Simulation summary

## Ga4InP3Sb2 in Imm2, +1.6% uniaxial strain parallel to [001]
SevenNet-0 (machine-learned potential) results
cell volume per atom: 25.1 Å³ per atom

## Al2In3BP6 in P3m1
MACE-MPA-0 (machine-learned potential) results
cell volume per atom: 22.2 Å³ per atom

## NiPt2Pd3Fe2 in Amm2, -4.5% uniaxial strain parallel to [010]
r²SCAN results
cell volume per atom: 13.7 Å³ per atom

## La2SbTe in Imma
MACE-MPA-0 (machine-learned potential) results
cell volume per atom: 34.6 Å³ per atom

## KMgAsO4 in I-4
HSE06 results
cell volume per atom: 17.8 Å³ per atom

## Ti3SbO2 in P-3m1
PBEsol results
cell volume per atom: 12.6 Å³ per atom

## Kr in Fm-3m
HSE06+D3 results
cell volume per atom: 54.8 Å³ per atom

## ZrNb2SeTe5 in P3m1, (0001) plane strained biaxially by +2.4%
r²SCAN+D3(BJ) results
cell volume per atom: 27.8 Å³ per atom

## In2BaTe4 in I422
HSE06 results
cell volume per atom: 38.3 Å³ per atom

## GaB3N4 in Imm2, under 2 GPa
PET-OMAD-S+D3(BJ) (machine-learned potential) results
cell volume per atom: 9.7 Å³ per atom

## PBr2 in P-1
r²SCAN+D3(BJ) results
cell volume per atom: 31.0 Å³ per atom

## Sn2AuNi3Sb in Cm
PBEsol results
cell volume per atom: 17.0 Å³ per atom